Calculations on Li2SrTa2O7 (I4/mmm) (-1.5% uniaxial strain along [001]) with r2SCAN yield a direction-averaged hole mass mh (harmonic mean) of 1.513 m_0, a strain energy Es of 0.800 meV atom⁻¹ and an applied uniaxial stress (σ > 0 for tension) of -1.232 GPa.
With PBEsol, we obtain for rhombohedral Zr2CoAuSn2 (R3m) an elastic Debye temperature θD of 325.3 K.
Calculations on monoclinic BiVTe4 (P2/m) (-3.6% biaxial strain in the (001) plane) with PET-OMat-S (machine-learned potential) (remark: doubtful: it relaxed to a cell whose proportions differ from the given one's by over 8%) yield a strain energy Es of 11.25 meV atom⁻¹ and a mean in-plane normal stress in the tension-positive convention of -1.678 GPa.
With LDA (VWN), we obtain for orthorhombic ordered Hf0.25Ti0.75N (Cmmm) a density of states within about 0.2 eV of the Fermi energy of 0.421 states/eV per atom.
Calculations on orthorhombic Mg3Sb2As2P2 (Cmm2) (+0.5% uniaxial strain along [010]) with MACE-MPA-0 (machine-learned potential) yield a mean atomic volume of 27.0 Å^3/atom.
With r2SCAN, we obtain for rhombohedral TiMo (R-3m) a ΔEf of 0.20 eV per atom.
Calculations on rhombohedral Cd3Sc2O6 (R3m) with PBE yield a direction-averaged hole mass mh (harmonic mean) of 0.805 m_0.
Calculations on rhombohedral LaCuPCl (R3m) with PET-MAD-S 1.6 (machine-learned potential) (remark: without LO-TO splitting) yield a highest optical phonon frequency at Γ of 409 1/cm.
With SevenNet-0 (machine-learned potential), we obtain for wurtzite AlN (P63mc) (+2.4% uniaxial strain along [0001], other dimensions held) a strain energy Es of 6.176 meV atom⁻¹ and an applied uniaxial stress (σ > 0 for tension) of 7.744 GPa.
Calculations on tetragonal CoNi4Si10 (I4/m) with r2SCAN yield a mean atomic volume of 12.8 Å^3/atom.
Calculations on monoclinic NiP2GeSe6 (C2) with LDA (remark: doubtful: it includes the strain energy of another functional's geometry) yield a ΔEf of -0.09 eV per atom.
Calculations on NbWTe4 (P-6m2) with rev-vdW-DF2 yield a mean atomic volume of 26.0 Å^3/atom.